interstitial H in amorphous Ga-Zn oxide (Ga:Zn = 1:1), 162-atom sample no. 1; HISS + transition-state theory with r²SCAN prefactors (remark: a learned potential made the glass; the activation energy is too high, to judge by measurements); log10 of the defect's diffusivity in cm²/s (charge +1, at 100 °C) -20.6; log10 of the defect's diffusivity in cm²/s (charge +1, at 200 °C) -16.4; log10 of the defect's diffusivity in cm²/s (charge +1, at 300 °C) -13.6; log10 of the defect's diffusivity in cm²/s (charge +1, at 400 °C) -11.6
amorphous InGaZnO4 of low density (5.24 g/cm³), metal with the most spin at an O vacancy (charge +1); HSE06 on r²SCAN geometries (remark: not checked against measurements; a learned potential made the glass; this method's Ga and In couplings were 30 to 70% too small in two measured radicals; the isotropic part lacks core polarization; such forms are almost never the stable ones; some sites aren't minima in HSE06); isotropic ⁶⁹Ga hyperfine coupling (mean over 21 sites where that is Ga) 1937 MHz; isotropic ⁶⁹Ga hyperfine coupling (lowest of 21 sites where that is Ga) 850 MHz; isotropic ⁶⁹Ga hyperfine coupling (highest of 21 sites where that is Ga) 3506 MHz; scatter (1σ) of the isotropic ⁶⁹Ga hyperfine coupling (over 21 sites where that is Ga) 726 MHz
ion-pair dissociation of gaseous Rh(C2H4) into Rh⁻ and C2H4⁺ by electron impact; ωB97M-V//ωB97X-D3(BJ) (remark: not checked against measurements; an atom's spin-orbit lowering may be too small); thermochemical threshold energy at 0 K 11.06 eV
clean RuAl(110), surface Ru atom (bonded to 6 Al and 4 Ru, and to Al of the adsorbate; level with the adsorbate-free surface's top heavy atom) beside intact adsorbed AlMe2(OiPr), coverage 1.00 per nm²; RPBE ΔSCF on r²SCAN+rVV10 geometries (remark: its lab check passed, but had no case like this; at best metastable, as a reacted form is lower); core-level Ru 3d5/2 binding-energy shift (relative to the substrate's own line) -0.15 eV
gaseous C6F5, name: pentafluorophenyl radical; binary-encounter-Bethe (BEB) theory on Hartree-Fock orbitals with an ωB97M-V threshold (remark: not checked against measurements; its ionization threshold is unsure); total electron-impact ionization cross section at 70 eV 12.1 Å²; total electron-impact ionization cross section at 100 eV 12.9 Å²; total electron-impact ionization cross section at 200 eV 11.6 Å²; total electron-impact ionization cross section at 500 eV 7.54 Å²; total electron-impact ionization cross section at 1000 eV 4.78 Å²
gaseous GeCl4, name: germanium tetrachloride; binary-encounter-Bethe (BEB) theory on Hartree-Fock orbitals with an ωB97M-V threshold (remark: not checked against measurements); total electron-impact ionization cross section at 200 eV 10.8 Å²; total electron-impact ionization cross section at 500 eV 6.18 Å²; total electron-impact ionization cross section at 1000 eV 3.70 Å²
SrF2(111), reaction Sr* + 2 F* + 2 Al(CH3)3(g) → Sr vacancy + Sr(CH3)2(g) + 2 AlF(CH3)2(g) at a top Sr atom (originally bonded to 7 F), 1.29 nm² cell; RPBE//r²SCAN+rVV10 (remark: r2SCAN+rVV10 missed its lab check on which materials etch); overall reaction energy per atom removed 6.33 eV
bare Mo(110) versus α-cristobalite SiO2(101) with 4.9 Si-H per nm², initial uptake of MoCl5 after the inhibitor aniline (100 Pa; a layer with a one-molecule gap in each cell wherever it stays), precursor at 10 Pa; transition-state theory on r²SCAN+rVV10 (no better than guessing on published processes) (remark: this method missed its lab check on sticking probabilities; first steps on ideal surfaces, not a film's selectivity; the limits are for a further step that takes 1 s or no time; this approach missed its lab check on selectivity; uptake on Mo(110) may be too high); lower limit of log10 of the uptake rate on Mo(110) over that on H-terminated cristobalite (250 °C) 9; lower limit of log10 of the uptake rate on Mo(110) over that on H-terminated cristobalite (400 °C) 8; lower limit of log10 of the uptake rate on Mo(110) over that on H-terminated cristobalite (550 °C) 7.4; upper limit of log10 of the uptake rate on Mo(110) over that on H-terminated cristobalite (250 °C) 13.2; upper limit of log10 of the uptake rate on Mo(110) over that on H-terminated cristobalite (400 °C) 11.3; upper limit of log10 of the uptake rate on Mo(110) over that on H-terminated cristobalite (550 °C) 10.1